## WTiCN [P-3m1, trigonal], biaxially strained by -1.5% in the (0001) plane
PBE results
remark: doubtful: it includes the strain energy of another functional's geometry
strain energy: 18.14 meV per atom

## BaHfH6 [R-3m, rhombohedral], P = 3 GPa
PBE results
volume: 9 Å^3/atom

## B2NP [P-6m2, hexagonal]
rev-vdW-DF2 results
elastic modulus C33: 34.58 GPa
elastic modulus C44: 10.61 GPa

## SnGeTe2 [R-3m], +2% biaxial strain in the (11-20) plane
HSE06 results
calculated band-gap energy: 0.2 eV

## MgS [R3m, rhombohedral]
PBEsol results
calculated direct band gap: 3.344 eV

## Sc4Ir7Co [C2/m, monoclinic], [001] axis strained uniaxially by +1.6%
PBEsol results
a: 8.768 Å
cell parameter along the b axis: 5.156 Å
c-axis length: 9.118 Å
volumetric mass density: 13.67 g/cc
average nearest-neighbor distance: 2.656 Å
shortest Sc–X distance (X in the first shell): 2.934 Å

## Co3S4 [Fd-3m], +1% biaxial strain in the (001) plane
PBEsol results
average DOS within approximately ±0.4 eV of the Fermi level: 0.622 states/eV per atom
strain energy: 1.659 meV per atom
half-trace of the in-plane stress tensor (compression negative): 2.081 GPa

## ZrTiN2 [P4/mmm, tetragonal]
PBEsol results
average DOS within approximately ±0.2 eV of the Fermi level: 0.412 states/eV per atom
mean magnitude of the group velocity on the Fermi surface: 7.320 10⁵ m/s

## Sr2NiCoO6 [P4/mmm, tetragonal]
PBEsol results
a: 5.317 Å
c-axis length: 3.823 Å
volumetric mass density: 5.974 g/cc
average nearest-neighbor distance: 2.036 Å
shortest Ni–X distance (X in the first shell): 1.895 Å
maximum first-shell bond length around nickel: 1.912 Å

## Ta3V7Ge6 [P-62m]
PBEsol results
a: 7.343 Å
c-axis length: 4.927 Å
volumetric mass density: 9.638 g/cc
average nearest-neighbor distance: 2.505 Å
shortest Ta–X distance (X in the first shell): 2.603 Å
maximum first-shell bond length around tantalum: 3.196 Å

## CuAu-ordered Ga2PAs [P-4m2], +1% biaxial strain in the (100) plane
PBE results
lowest optical phonon frequency at Γ (imaginary shown as negative): 89.33 cm⁻¹

## Ni2Ti2N3F3 [R3, rhombohedral], biaxially strained by -1% in the (0001) plane
PBE results
a: 5.121 Å
c-axis length: 14.99 Å
volumetric mass density: 4.567 g/cc
average nearest-neighbor distance: 1.959 Å
shortest Ti–X distance (X in the first shell): 1.911 Å
maximum first-shell bond length around titanium: 2.084 Å

## Pb2ZrNbO6 [R3m, rhombohedral]
PBE results
volume: 14 Å^3/atom

## InCu7O4 [P2/m, monoclinic], [001] axis strained uniaxially by +1.5%
PBE results
calculated band-gap energy: 0.2 eV

## HfZrN2 [P-6m2]
PBE results
volume: 12 Å^3/atom

## TaNbN2 [Cm, monoclinic]
PET-OMat-S (machine-learned potential) results
volume: 11 Å^3/atom

## Hf3Ti3C4 [P3m1, trigonal]
MACE-MPA-0 (machine-learned potential) results
formation energy: -0.7 eV per atom

## Zr2TiPtSi4 [Pm], +2% biaxial strain in the (100) plane, other dimensions held
CHGNet 0.3.0 (machine-learned potential) results
strain energy: 8.258 meV per atom
half-trace of the in-plane stress tensor (compression negative): 3.684 GPa

## ZnSc2Se2Te2 [C2, monoclinic], fixed ZnAl2Se2Te2 cell
PBEsol results
average nearest-neighbor distance: 2.506 Å
Sc-site bond length averaged over the 4 nearest neighbours: 2.629 Å

## Sc2TaNbN4 [P3m1, trigonal], P = 10 GPa
LDA results
average DOS within approximately ±0.4 eV of the Fermi level: 0.119 states/eV per atom

## La2CoIn5Ga5 [I-4m2, tetragonal]
PBE results
average DOS within approximately ±0.4 eV of the Fermi level: 0.393 states/eV per atom

## AuSn8Sb [C222, orthorhombic], biaxially strained by +2.25% in the (001) plane
PBE results
volume: 29 Å^3/atom

## ZrNb5N6 [R32, rhombohedral], (10-10)-plane biaxial strain: +4.5%, cell clamped out of plane
r2SCAN results
strain energy: 93.31 meV per atom
half-trace of the in-plane stress tensor (compression negative): 27.77 GPa

## Ga2AlAs3 [Imm2], +1.6% uniaxial strain along [010]
PBEsol results
calculated band-gap energy: 0.8 eV

## CsSnI2Br perovskite [P4/mmm, tetragonal]
PBEsol results
remark: doubtful: the gap is so narrow that the bands may be inverted
conduction-band effective mass: 0.06 mₑ

## CuZn2O3 [I-4m2, tetragonal]
r2SCAN+rVV10 results
average DOS within approximately ±0.2 eV of the Fermi level: 0.348 states/eV per atom
degree of spin polarisation around E_F: -97.33 %
highest spin moment of any atom: 0.610 μB

## Ge2Si3 [R-3m, rhombohedral], biaxially strained by +1.5% in the (11-20) plane
GFN1-xTB (tight binding) results
strain energy: 4.864 meV per atom
half-trace of the in-plane stress tensor (compression negative): 2.238 GPa

## Ru3Co2Ga5 [R-3m]
PBE results
calculated band-gap energy: 0.0 eV

## B2AsSb [P-4m2], -2% biaxial strain in the (001) plane
GW (G0W0@PBE) results
calculated band-gap energy: 1.0 eV

## SnSeTe, 2D form
PBEsol+SOC results
calculated band-gap energy: 0.0 eV

## Pd3AlPb2I2 [Imm2, orthorhombic]
optB88-vdW results
formation energy: -0.3 eV per atom

## Ta2CrCN2 [P-6m2, hexagonal]
PBE results
average DOS within approximately ±0.2 eV of the Fermi level: 0.457 states/eV per atom